DFT results

MoReSe4, ultrathin sheet, +0.8% in-plane uniaxial strain perpendicular to the shortest lattice vector | GGA-PBE | density of states within about 0.2 eV of the Fermi energy 0.474 states/eV per atom | strain energy 0.376 meV atom⁻¹ | 2D uniaxial stress σ (positive in tension) 0.626 N/m
ordered Hf1.5Zr0.5N [Amm2, #38], under 5 GPa | AM05 | density of states within about 0.2 eV of the Fermi energy 0.429 states/eV per atom
TiMoTe4 [P-6m2, #187], under biaxial strain of +3% in the (0001) plane | r2SCAN+rVV10 | density of states within about 0.2 eV of the Fermi energy 0.264 states/eV per atom
Nb2Cr2CN [P4mm] | LDA (VWN) | density of states within about 0.2 eV of the Fermi energy 0.419 states/eV per atom
HfZr2NbN4 [R3m, #160], uniaxially strained by +0.75% along [0001] | r²SCAN | density of states within about 0.2 eV of the Fermi energy 0.351 states/eV per atom | strain energy 0.609 meV atom⁻¹ | tension-positive uniaxial stress 2.281 GPa
BaLaFe2O6 [Fm-3m, #225], uniaxial strain ∥ [111]: -3%, transverse dimensions constant | WC | density of states within about 0.2 eV of the Fermi energy 0.315 states/eV per atom | spin polarisation near the Fermi level -45.02 % | largest on-site spin moment 2.789 μB
Fe2Ni [Cmme, #67] | rSCAN | density of states within about 0.2 eV of the Fermi energy 0.744 states/eV per atom | spin polarisation near the Fermi level -61.29 % | largest on-site spin moment 2.766 μB
TaNb3C2N2 [Cm, #8], uniaxially strained by -2% along [010] | GGA-PBE | density of states within about 0.2 eV of the Fermi energy 0.415 states/eV per atom